Simulation summary

Compound & Space group & Functional & Net moment [μB per atom] \\
\hline
NaLi2CrF6 & R-3 & PBEsol+SOC & 0.3 \\